NaAlSe2 (space group I-42d); DFT-PBEsol; static permittivity 8
RbZn2BO3Cl2 (space group R32), P = 1.5 GPa; DFT-PBEsol; static permittivity 5
B3As2Sb (space group Imm2), (010)-plane biaxial strain: +2.4%, cell clamped out of plane; DFT-PBEsol (remark: doubtful); static permittivity 11
MgAg2SiS4 (space group I-4); DFT-r2SCAN; static permittivity 8